Simulation summary

[HISS] Cu₃AlNi₂ (P3m1): calculated bandgap = 0.00 eV
[HSE06] Be₃ZnSe₃Te (Pm): calculated bandgap = 2.28 eV
[sX-LDA] Mg₂CdZnO₄ (P-4m2), +1% equibiaxial strain in (001): calculated bandgap = 2.78 eV
[HSE06] moly disilicide (Cmcm): calculated bandgap = 0.00 eV